Simulation summary

1. α-SnO, Na at the Sn position paired with interstitial H, charge 0, atom: Na with 4 O at 2.23 to 2.44 Å and 1 H at 2.34 Å, part of the defect: r²SCAN ΔSCF (remark: such values missed their lab check, which had only other elements) core-level Na 1s binding-energy shift (relative to Na on Sn's site at charge -1) 0.30 eV, initial-state part of the Na 1s shift (relative to Na on Sn's site at charge -1) 0.31 eV, final-state (screening) part of the Na 1s shift (relative to Na on Sn's site at charge -1) -0.01 eV